{"compound": "gaseous Ru", "system": "name: ruthenium atom", "method": "ωB97M-V//ωB97X-D3(BJ)", "remark": "not checked against measurements; an atom's spin-orbit lowering may be too small", "adiabatic EA [eV]": 0.95}
{"compound": "one Cd atom on free-standing monolayer 1H-TaS2 with one S vacancy in the upper face", "system": "where it lands from below", "method": "rev-vdW-DF2", "Bader charge on the Cd atom [e]": 0.29, "Hirshfeld moment on Cd [Bohr magnetons]": 0.00, "net magnetic moment (spin) [Bohr magnetons]": 0, "closest Cd–Ta distance [angstrom]": 3.04}
{"compound": "RuCl2(a) → RuCl(a) + Cl(a) on the Al-terminated (100) face of RuAl", "method": "r2SCAN+rVV10//rev-vdW-DF2", "remark": "the same calculation in rev-vdW-DF2 missed its lab check", "Ea from the adsorbed reactant [eV]": 0.48}
{"compound": "wurtzite ZnO with Li on 4.17% of the cation sites and Sc on 4.17% of the cation sites", "system": "stress-free, one quasi-random Zn44Li2Sc2O48 cell, single domain", "method": "r2SCAN", "remark": "the same calculation in r2SCAN+rVV10 missed its lab check", "piezoelectric tensor component d33 [pm/V]": 13.7, "piezoelectric tensor component d31 [pm/V]": -6.5, "piezoelectric tensor component d15 [pm/V]": -12.6, "d33,f (clamped film, along c) [pm/V]": 6.71}